Simulation summary

Crystal, Space group, Functional, Remark, Energy relative to the R3m structure [meV/atom]
rock-salt SiC, Fm-3m, r²SCAN, doubtful: it includes the strain energy of another functional's geometry, 834.4
cubic GeTe, Fm-3m, r²SCAN, doubtful: it includes the strain energy of another functional's geometry, 36.16
BiMnO3, R3c, LDA, doubtful: it includes the strain energy of another functional's geometry, -26.35
ordered Si0.5Sn0.5, Pm-3m, GGA-PBEsol, doubtful: it includes the strain energy of another functional's geometry, 196.9